DFT results

[r²SCAN+SOC] TlAgTe (space group P4/nmm, tetragonal) (remark: doubtful: it includes the strain energy of another functional's geometry): energy relative to the Pnma structure = 8.96 meV/atom
[DFT (PBEsol)] LaLi2S3 (space group P-3m1, trigonal): formation energy = -1.38 eV/atom
[hybrid DFT (HSE06)] Al4Ga3InSr2Ba2 (space group I4mm, tetragonal): volume = 27.6 Å³/atom
[DFT (r2SCAN)] Hg4MgSTe4 (space group Imm2, orthorhombic): formation energy = -0.41 eV/atom
[DFT (r2SCAN)] WNbTa4 (space group C2/m, monoclinic), +1.6% biaxial strain in the (010) plane, other dimensions held: density of states within about 0.2 eV of the Fermi level = 1.142 states/eV per atom, energy relative to the unstrained cell = 12.82 meV/atom, mean in-plane stress, positive in tension = 6.946 GPa
[rev-vdW-DF2] W3TaB4 (space group Pmm2, orthorhombic) (remark: doubtful: it includes the strain energy of another functional's geometry): formation energy = -0.50 eV/atom
[hybrid DFT (HSE06)] TaK3SeTe3 (space group R3m, rhombohedral), +2.4% uniaxial strain along [1-100], other dimensions held (remark: without LO-TO splitting): highest zone-center phonon frequency = 286 cm-1
[DFT (r2SCAN)] HgAl2 (space group Fm-3m): lowest optical phonon at the zone centre (negative if imaginary) = 204.7 cm⁻¹
[DFT (r2SCAN)] GaSb4As5 (space group Cm, monoclinic): mean distance from the Sb site to its 4 nearest neighbours = 2.982 Å
[hybrid DFT (HSE06)] K2NaI3 (space group P-3m1, trigonal): theoretical band gap = 4.79 eV
[MACE-MPA-0 (machine-learned potential)] Zn4Mg2SSe2Te3 (space group Pm, monoclinic): formation energy = -0.74 eV/atom
[r²SCAN+D3(BJ)-ATM] CuHg2GaS4 (space group I-4) (remark: doubtful: the gap is so narrow that the bands may be inverted): mean electron effective mass = 0.04 m_e